Simulation summary

Calculations on the reaction Mo(PhMe)2(g) + 7 HCHO(g) → Mo(s) + 7 C2H2(g) + 7 CO(g) + 8 H2(g) with r2SCAN+rVV10//rev-vdW-DF2 (remark: this method missed its lab check, putting depositions too far uphill) yield a ZPE-uncorrected reaction energy (electronic energies only) of 20.51 eV, a Δ$_r$G at 200 °C, p$_i$ = 1 bar for every gas of 8.69 eV, a Δ$_r$G at 300 °C, p$_i$ = 1 bar for every gas of 6.65 eV and a Δ$_r$G at 400 °C, p$_i$ = 1 bar for every gas of 4.59 eV.
Calculations on the reaction Ru(dmpd)2(g) + 28 O3(g) → Ru(s) + 14 CO2(g) + 11 H2(g) + 28 O2(g) (dmpd: 2,4-dimethylpentadienyl) with RPBE//rev-vdW-DF2 (remark: this method missed its lab check, putting depositions too far uphill) yield a ZPE-uncorrected reaction energy (electronic energies only) of -95.51 eV, a Δ$_r$G at 200 °C, p$_i$ = 1 bar for every gas of -112.53 eV, a Δ$_r$G at 300 °C, p$_i$ = 1 bar for every gas of -115.77 eV and a Δ$_r$G at 400 °C, p$_i$ = 1 bar for every gas of -118.97 eV.
With rev-vdW-DF2, we obtain for the reaction Rh(acac)(cod)(g) + 1/18 (CH3)3CNH2(g) → Rh(s) + 25/18 CH3CCH(g) + CH2CO(g) + 3 C2H4(g) + 1/18 HCN(g) + CO(g) (acac: acetylacetonate, cod: 1,5-cyclooctadiene) (remark: this method missed its lab check, putting depositions too far uphill) a ZPE-uncorrected reaction energy (electronic energies only) of 6.88 eV, a Δ$_r$G at 200 °C, p$_i$ = 1 bar for every gas of 1.71 eV, a Δ$_r$G at 300 °C, p$_i$ = 1 bar for every gas of 0.75 eV and a Δ$_r$G at 400 °C, p$_i$ = 1 bar for every gas of -0.20 eV.